Calculated properties

Calculations on a neutral bismuth monovacancy (V_{Bi}) in Bi2O(SO4)2 in P-1, triclinic (2i site at (0.32, 0.7, 0.63), Bi-rich conditions) with DFT (r2SCAN) yield a unrelaxed formation energy of 9.40 eV and a change of net moment of 1 μB.